Computed values

Within r²SCAN with HSE06 band edges, interstitial Mg in huntite (CaMg3C4O12) (in the growth that favours it most) (remark: further charges may be stable) is found to have a ΔHf (EF = E_VBM + Eg/2) of 4.54 eV. The (001) surface plane of tetragonal ZnMgLaCa (P4mm, tetragonal) (terminated by Ca over Zn) was studied in r²SCAN, where its electron work function equals 3.0 eV. The (21-31) surface of Ca3TaO6 (R-3) (ending in O over O and CaO2) was studied in r²SCAN, where its electron work function equals 4.3 eV. monoclinic PtSeO3 (C2/m, monoclinic) was studied in r²SCAN+rVV10, where its monolayer thickness excluding van der Waals radii equals 4.50 angstrom, its bulk interlayer spacing equals 6.17 angstrom and its nearest atom-pair distance across the interlayer gap equals 3.05 angstrom. Within r²SCAN, rhombohedral TaTiC2 (R-3m, rhombohedral) is found to have a density of states at the Fermi level with spin-orbit coupling of 0.28 per eV per atom and a cohesive energy Ec including the spin-orbit interaction of 7.74 eV/atom. Within HSE, the (10-10) surface of Y2ScN3 (P-3m1) (ending in YN over ScN, from the bulk band edges) is found to have an E_vac − E_CBM of 2.7 eV. Interstitial As diffusion in zinc-blende gallium monophosphide (F-43m, cubic) (charge state +1) was studied in r²SCAN, where its 3D migration barrier equals 0.85 eV. The (110) surface plane of tetragonal Zr3P (P42/n, tetragonal) (terminated by 2 Zr over ZrP) was studied in r²SCAN, where its surface relaxation Δz of the outer Zr atoms (relative to the slab center, outward positive) equals -0.18 angstrom. Within r²SCAN, a statistically disordered mixed crystal of Co2MnGe0.75Sn0.25 (Fm-3m, cubic) is found to have a mean abs. μ_spin in Co spheres of 1.04 μB, a mean abs. μ_spin in Mn spheres of 3.21 μB and a mean abs. μ_spin in Sn spheres of 0.05 μB. The interchange of one Ga atom and one O atom in κ-gallium sesquioxide (charge: 0) was studied in r²SCAN (remark: ends as another defect, in which an exchanged atom lies far from the site that it was given), where its antisite pair formation energy (nearby sites) equals 9.32 eV. Within HSE, the (100) surface plane of tetragonal Sr4LiSi4N8F (P4nc, tetragonal) (terminated by SrSi over N, from the bulk band edges) is found to have a VBM depth below vacuum of 3.4 eV. The (100) surface plane of γ-dicalcium germanate (terminated by Ca over 2 O, from the bulk band edges) was studied in HSE, where its VBM depth below vacuum equals 5.6 eV. Within r²SCAN, a neutral missing O atom in rhombohedral RhCaBa3O6 (R-3c, rhombohedral) (O-rich) is found to have a formation energy before geometry optimization of 4.15 eV and a change in net magnetic moment of -2 μB. The (001) surface plane of orthorhombic SnCaBa (Pnma, orthorhombic) (terminated by Ba over Sn, from the bulk band edges) was studied in r²SCAN, where its VBM depth below vacuum equals 2.4 eV. Within r²SCAN, a self-trapped hole (STH) in monoclinic Al4SiO8 (C2/m, monoclinic) is found to have a polaron binding energy of 0.79 eV, a level position above the VBM of 2.13 eV, a strain energy of the distorted lattice of 1.34 eV and a hopping energy barrier E_hop of 0.12 eV. The (011) surface plane of orthorhombic barium metaphosphate (P212121, orthorhombic) (terminated by BaO over PO2, from the bulk band edges) was studied in HSE, where its VBM depth below vacuum equals 7.1 eV. NiCoTe4 (C2/m) was studied in r²SCAN+rVV10, where its mean atomic volume equals 23 Å3/atom. A random alloy of Mn0.75Sc0.25Pd (P4/mmm) was studied in r²SCAN, where its ΔEf equals -0.6 eV/atom. Interstitial Li in Pd(NO3)2 (P21/c) was studied in r²SCAN+rVV10 with HSE06 band edges (remark: further charges may be stable), where its unpaired electron count at charge +1 equals 0.00 and its unpaired electron count at charge 0 equals 1. Within r²SCAN with HSE06 band edges, a missing Nb atom in monoclinic NbSr2N3 (C2/c, monoclinic) is found to have an unpaired electron count at charge -5 of 0.00. The (121) surface plane of orthorhombic AlYS3 (Pnma, orthorhombic) (terminated by 3 S over S, from the bulk band edges) was studied in r²SCAN, where its VBM depth below vacuum equals 6.8 eV. Within r²SCAN, a neutral O vacancy in Sr5(PO4)3F (P63/m) (site 6h at 0.54 0.12 0.25, O-rich) is found to have a defect formation enthalpy ΔHf of 5.2 eV. A N-for-S substitution in wurtz-stannite CdLi2SiS4 (site 2a at 0 0.69 0.34) was studied in HSE, where its (2+/+) CTL above the VBM equals 0.58 eV, its (2+/+) CTL below the CBM equals 3.28 eV, its (+/0) CTL above the VBM equals 0.64 eV, its donor ionization energy (+/0) equals 3.22 eV, its acceptor ionization energy (0/−) equals 1.22 eV and its (0/−) CTL below the CBM equals 2.65 eV. The (001) surface plane of monoclinic dithallium triselenide (C2/c, monoclinic) (terminated by a half layer of Se over Se and Tl, from the bulk band edges) was studied in HSE, where its E_vac − E_CBM equals 3.8 eV. The (110) surface plane of Heusler AlVCo2 (terminated by AlVCo2 over AlVCo2) was studied in r²SCAN, where its site-projected magnetic moment of the outermost Co atoms equals 1.09 μB. A small electron polaron in rhombohedral InCdPSe (R3m, rhombohedral) was studied in r²SCAN+rVV10 (remark: no self-trapped carrier was found), where its polaron binding energy equals 0.00 eV. Within r²SCAN+rVV10, the (111) surface plane of rock-salt thulium monoantimonide (terminated by a half layer of Tm over Sb) is found to have a surface relaxation Δz of the outer Tm atoms (relative to the slab center, outward positive) of -0.57 angstrom. The (0001) surface plane of hexagonal Ga3Sc5 (P63/mcm, hexagonal) (terminated by Sc3Ga3 over 2 Sc and, on the other side, terminated by 2 Sc over Sc3Ga3) was studied in r²SCAN, where its mean E_surf equals 1.32 J/m2 and its average tensile surface stress (τ11 + τ22)/2 equals -0.1 N/m. A statistically disordered mixed crystal of CdGe0.875Si0.125P2 (I-42d, tetragonal) was studied in HSE, where its band gap to the lowest conduction band at (0.5, 0.5, 0) on the Brillouin zone boundary equals 2.02 eV. The (210) surface of celestine (SrSO4) (Pnma) (ending in O over O and SrSO2) was studied in r²SCAN, where its surface energy γ equals 0.4 J/m2. V on Ga's site in ZnInGaO4 (R3m) was studied in r²SCAN with HSE06 band edges, where its unpaired electron count at charge +2 equals 0.00, its unpaired electron count at charge +1 equals 1 and its unpaired electron count at charge 0 equals 2. Within r²SCAN with HSE06 band edges, antisite Lu on the Ga sublattice in LuGG garnet (site 16a at 0 0 0, in the growth that favours it most) (remark: further charges may be stable) is found to have a formation energy at the VBM for charge state 0 of 0.69 eV.